Simulation summary

* NbMoSe4, freestanding sheet, +2.25% in-plane biaxial strain: r²SCAN E_vac − EF 5.70 eV
* ZrSnSe4, freestanding sheet, +3% in-plane biaxial strain: GGA-PBE E_vac − EF 6.09 eV
* ZrSnS2Se2, sheet, -1% uniaxial strain along a shortest lattice vector: GGA-PBEsol (remark: doubtful) E_vac − EF 5.94 eV
* InScSTe2, freestanding sheet, -2% in-plane biaxial strain: LDA (remark: doubtful) E_vac − EF 4.79 eV
* TaTe2, sheet, +3% biaxial strain in its plane: LDA E_vac − EF 5.29 eV
* TiVSe2Te2, freestanding sheet, -1% in-plane biaxial strain: GGA-PBE (remark: doubtful) E_vac − EF 4.58 eV
* GeBiSbS4, freestanding sheet: LDA (remark: doubtful) E_vac − EF 6.10 eV
* FeCoO4, freestanding sheet: PBE+U (remark: doubtful) E_vac − EF 7.01 eV
* NbSeTe, freestanding sheet: WC E_vac − EF 5.10 eV
* MoReS4, sheet, -1.5% biaxial strain in its plane: GGA-PBE E_vac − EF 4.47 eV
* NiSBr, freestanding sheet: rev-vdW-DF2 E_vac − EF 5.53 eV
* NbSnTe4, freestanding sheet: LDA E_vac − EF 5.26 eV
* zirconium ditelluride, freestanding sheet, +1.5% in-plane biaxial strain: r²SCAN (remark: doubtful) E_vac − EF 4.94 eV
* vanadium diselenide, freestanding sheet: GGA-PBE E_vac − EF 5.01 eV
* ZnSc2S4, freestanding sheet, constrained to the ZnAl2S4 lattice: PW91 (remark: doubtful) E_vac − EF 6.82 eV
* ZrSnSe2Te2, sheet, -1.5% biaxial strain in its plane: GGA-PBE (remark: doubtful) E_vac − EF 5.43 eV
* Re2S3Se, sheet: GGA-PBE (remark: doubtful) E_vac − EF 4.67 eV
* HfTaTe4, freestanding sheet, +1% in-plane biaxial strain: GGA-PBE E_vac − EF 4.48 eV
* NbSe2, sheet, -1.5% biaxial strain in its plane: GGA-PBE E_vac − EF 5.48 eV
* WReO6, freestanding sheet, +1.2% in-plane biaxial strain: r²SCAN (remark: doubtful) E_vac − EF 5.68 eV
* TaMoTe4, freestanding sheet: GGA-PBE E_vac − EF 4.97 eV
* TiSnSe4, freestanding sheet, +1.5% in-plane biaxial strain: LDA E_vac − EF 5.88 eV
* MoReSe4, freestanding sheet: GGA-PBE E_vac − EF 4.30 eV
* VNi3Te8, freestanding sheet, +0.75% in-plane biaxial strain: GGA-PBEsol E_vac − EF 4.55 eV